A random mixed crystal of Ca2Ga0.5Al1.5O5 (Ima2) was studied in r²SCAN, where its average first-neighbour Ga–O interatomic distance equals 1.93 Å and its average first-neighbour Al–O interatomic distance equals 1.88 Å.